DFT results

| Formula | Space group | Functional | Shear modulus [GPa] | Young's modulus [GPa] |
|---|---|---|---|---|
| MgMnSiO$_4$ | #74 | DFT (r2SCAN) | 75 | 196 |
| ZnAlSbTe | R3m | DFT (r2SCAN) | 29 | 73 |